First-principles data

At the HSE06 level, the (112̄0) surface plane of ScZrCu₄Ga₂ (space group P6̄m2, no. 187) (10.4 Å film) shows a calculated E_gap of 0.00 eV.